Simulation summary

With optB86b-vdW, we obtain for rhombohedral BiInSe<sub>3</sub> [No. 166] a density of 6.83 g/cm³ and an energy above competing phases of 0 meV/atom.

With r2SCAN, we obtain for lithium niobate-type zinc metagermanate a density of 6.52 g/cm³, an energy above competing phases of 81 meV/atom and a cohesive energy of 4.47 eV/atom.

Calculations on rhombohedral Zr<sub>35</sub>Ti<sub>36</sub>CoAl<sub>36</sub> [No. 166] with r2SCAN yield a density of 4.96 g/cm³, an energy above competing phases of 50 meV/atom, a cohesive energy of 5.00 eV/atom and a states at Fermi level of 0.89 per eV per atom.

Experiment gives Al5C3N (P63mc) a density of 3.039 g/cm³ (X-ray density, X-ray diffraction). Calculations on hexagonal Al<sub>5</sub>C<sub>3</sub>N [No. 186] with r2SCAN+rVV10 yield a density of 3.03 g/cm³, an energy above competing phases of 55 meV/atom and a cohesive energy of 5.68 eV/atom.

With r2SCAN+rVV10, we obtain for In3Se4 [R-3m] a density of 6.22 g/cm³, an energy above competing phases of 11 meV/atom, a cohesive energy of 3.34 eV/atom and a states at Fermi level of 0.14 per eV per atom.

Calculations on V5Al2C3 [R-3m] with r2SCAN yield a density of 5.09 g/cm³, an energy above competing phases of 3 meV/atom, a cohesive energy of 5.93 eV/atom and a states at Fermi level of 0.50 per eV per atom.

Calculations on cubic La<sub>8</sub>YCu<sub>7</sub>O<sub>24</sub> [No. 221] with r2SCANh yield a density of 7.17 g/cm³ and an energy above competing phases of 92 meV/atom.

With r2SCAN, we obtain for monoclinic VMo<sub>2</sub> [No. 12] a density of 9.09 g/cm³, an energy above competing phases of 8 meV/atom, a cohesive energy of 5.43 eV/atom and a states at Fermi level of 0.54 per eV per atom.

In experiments on Y5Si4 (phase not stated), the density is 4.51 g/cm³ (X-ray). Calculations on orthorhombic Y<sub>5</sub>Si<sub>4</sub> [No. 62] with r2SCAN yield a density of 4.40 g/cm³, a cohesive energy of 5.20 eV/atom and a states at Fermi level of 0.697 per eV per atom.

With r2SCAN, we obtain for orthorhombic YMnAl [No. 74] a density of 4.69 g/cm³, an energy above competing phases of -14 meV/atom, a cohesive energy of 4.04 eV/atom and a states at Fermi level of 0.80 per eV per atom.

With r2SCAN, we obtain for Fe5Co [P-3m1] a density of 8.13 g/cm³, an energy above competing phases of 12 meV/atom, a cohesive energy of 4.75 eV/atom and a states at Fermi level of 0.64 per eV per atom.

With r2SCAN, we obtain for CaMgGe3O8 [R-3m] (no spin) a density of 4.17 g/cm³ and a cohesive energy of 5.16 eV/atom.

With r2SCAN, we obtain for Hf9Mo4S [P63/mmc] a density of 12.15 g/cm³, an energy above competing phases of 8 meV/atom, a cohesive energy of 6.22 eV/atom and a states at Fermi level of 0.69 per eV per atom.

With r2SCAN+rVV10, we obtain for MgHg7Cd24Se32 [P-43m] a density of 6.07 g/cm³, an energy above competing phases of 9 meV/atom and a cohesive energy of 2.58 eV/atom.

With r2SCAN, we obtain for La3Zn3Al2 [Cmcm] a density of 5.74 g/cm³, an energy above competing phases of 19 meV/atom, a cohesive energy of 3.35 eV/atom and a states at Fermi level of 0.61 per eV per atom.

As measured, Sc2O3 (Ia-3) has a density of 3.864 g/cm³ (powder, given as specific gravity) and a cohesive energy of 7.07 eV per atom (heats of formation). With r2SCAN, we obtain for cubic scandium sesquioxide (non-spin-polarized) a density of 3.85 g/cm³ and a cohesive energy of 7.17 eV/atom.